Simulation summary

1. PdUSe₃ in Pnma, No. 62: r2SCAN real dielectric function ε_1(633 nm) 10, imaginary permittivity ε″ at 633 nm 14
2. zinc fluorosilicate (ZnSiF₆) in P-31c, No. 163: r2SCAN volume 11 Å3/atom
3. Sc₂Zr₃Ni₄ in P2₁/c, No. 14: r2SCAN principal component of the electric field gradient at the scandium site 0.90 ×10²¹ V/m², Sc quadrupolar asymmetry parameter η_Q 0.73, magnitude of C_Q(Sc) 4.78 MHz, highest nuclear quadrupole resonance frequency of scandium 0.967 MHz
4. C₅H₆OS in P2₁/c, No. 14: r2SCAN+rVV10 shifted to the HSE06 gap static index of refraction (electronic only) 1.77, electronic contribution to the dielectric constant 3.13, refractive index at 589 nm 1.81, zero-frequency electronic birefringence Δn(0) 0.155, birefringence (λ = 589 nm) 0.172, reciprocal dispersive power 26
5. La5ZnSi2 in I4/mcm: r2SCAN net magnetization 0.1 Bohr magnetons per atom
6. TlPbUCl₆ in P-31c, No. 163: r2SCAN+U volume 35 Å3/atom
7. LaCuPI in R-3m, No. 166: r2SCAN+rVV10 enthalpy of formation -1.2 eV per atom
8. RbEuBi in P4/nmm, No. 129: r2SCAN+rVV10 m*_DOS (electrons) 0.19 m_0, effective density of states at the conduction band edge at room temperature 2.1e+18 cm⁻³, energy separation to the next conduction band of the same spin 0.00 eV, separation between E_c↑ and E_c↓ 0.08 eV, effective mass of holes 47 m_0, hole density-of-states effective mass 39 m_0
9. DyRhSn in P-62m, No. 189: r2SCAN electronic DOS at the Fermi energy 0.58 per eV per atom
10. Sr₂Pd₆As₃ in P-62m, No. 189: r2SCAN electronic DOS at the Fermi energy 0.23 per eV per atom
11. C7H7ClN2 in Cc: r2SCAN+rVV10 effective mass m_n* for electrons 9° away from the c axis 1.1 m_0, electron effective mass m* along a direction tilted 9° from the reciprocal axis a* 3.2 m_0, effective electron mass in the b direction 17 m_0
12. ScTi₂Al₄ in I4/mmm, No. 139: r2SCAN nearest-neighbour Al–Al distance 2.66 Å, nearest-neighbour Ti–Ti distance 2.71 Å, first-neighbor distance r(Sc–Al) 2.88 Å